Calculated properties

Crystal  Space group  Method  Result
AgTcCl4  P-1  r²SCAN+rVV10 shifted to the HSE06 gap  zero-frequency electronic refractive index 2.28; ion-clamped dielectric constant 5.20; 589 nm refractive index 2.46; birefringence in the long-wavelength limit 0.108; optical anisotropy Δn (589 nm) 0.169; energy at which direct absorption first reaches 1 per micrometre 2.62 eV
Er5Ru2O12  C2/m  r²SCAN shifted to the HSE06 gap  zero-frequency electronic refractive index 2.26; ion-clamped dielectric constant 5.10; 589 nm refractive index 2.47; birefringence in the long-wavelength limit 0.264; optical anisotropy Δn (589 nm) 0.559; energy at which direct absorption first reaches 1 per micrometre 2.46 eV
SrBiSe3  C2/m  r²SCAN+rVV10 shifted to the HSE06 gap  zero-frequency electronic refractive index 3.22; ion-clamped dielectric constant 10.4; 589 nm refractive index 4.37; birefringence in the long-wavelength limit 0.499; optical anisotropy Δn (589 nm) 1.181; energy at which direct absorption first reaches 1 per micrometre 1.61 eV
NaBaAsF6  P312  r²SCAN shifted to the HSE06 gap  zero-frequency electronic refractive index 1.56; ion-clamped dielectric constant 2.42; 589 nm refractive index 1.58; birefringence in the long-wavelength limit 0.001; optical anisotropy Δn (589 nm) 0.000; Abbe no. 38
α1-chromium(II) diphosphate  -  r²SCAN+U shifted to the HSE06 gap  zero-frequency electronic refractive index 1.68; ion-clamped dielectric constant 2.81; 589 nm refractive index 1.69; birefringence in the long-wavelength limit 0.050; optical anisotropy Δn (589 nm) 0.051; Abbe no. 63
SrCuSF  P4/nmm  r²SCAN shifted to the HSE06 gap  zero-frequency electronic refractive index 2.20; ion-clamped dielectric constant 4.85; 589 nm refractive index 2.30; birefringence in the long-wavelength limit 0.118; optical anisotropy Δn (589 nm) 0.158; Abbe no. 14
RbAcVS4  P21/m  r²SCAN+rVV10 shifted to the HSE06 gap  zero-frequency electronic refractive index 2.22; ion-clamped dielectric constant 4.95; 589 nm refractive index 2.52; birefringence in the long-wavelength limit 0.241; optical anisotropy Δn (589 nm) 0.870; energy at which direct absorption first reaches 1 per micrometre 1.99 eV
C4H3ClO4  P21/c  r²SCAN+rVV10 shifted to the HSE06 gap  zero-frequency electronic refractive index 1.67; ion-clamped dielectric constant 2.78; 589 nm refractive index 1.70; birefringence in the long-wavelength limit 0.063; optical anisotropy Δn (589 nm) 0.079; Abbe no. 27